Calculated properties

YNi2Ge2 (P4/nmm) / DFT-PBEsol / E_form: -0.76 eV per atom
V4GaS8 (F-43m), (001) plane strained biaxially by -0.75% / PET-OMAD-S (machine-learned potential) / total energy per atom referenced to zero strain: 0.751 meV atom⁻¹ / average in-plane normal stress (+ tensile, − compressive): -1.020 GPa
InSbSSe2 (P3m1), ε = +1% along [11-20], all other strain components zero / r2SCAN+D3(BJ) / strong optical absorption onset E_onset at 10 μm⁻¹: 1.762 eV / reflectance R at λ = 589 nm: 48.06 % / real part of the complex refractive index at 589 nm: 4.611 / k (589 nm): 2.007 / real part of the complex refractive index at 193 nm: 1.056 / k (193 nm): 1.622
NbRe3S4Se4 (P-6m2) / r2SCAN+D3(BJ) / atomic volume: 19.6 A^3/atom
C14H12Br4 (P-1), pressurized to 1 GPa / r2SCAN+D3(BJ) / effective mass of electrons: 0.93 m_0
C3H5N5 (P2_1/c) / rVV10 (remark: without LO-TO splitting) / maximum zone-center phonon frequency (no LO-TO splitting): 3188 cm⁻¹
FeGaAl (P4_2/mmc) / SevenNet-l3i5 (machine-learned potential) (remark: not the ground state; without LO-TO splitting) / maximum zone-center phonon frequency (no LO-TO splitting): 349 cm⁻¹
IrMo4Al5 (P4/mmm) / hybrid DFT (HSE06) / DOS within ~0.2 eV of EF: 0.467 states/eV per atom